- TcMn2Os in P4/mmm: r²SCAN magnetic moment per atom 1.30 Bohr magnetons per atom
- KBiS in R-3m: optB86b-vdW magnetic moment per atom 0.00 Bohr magnetons per atom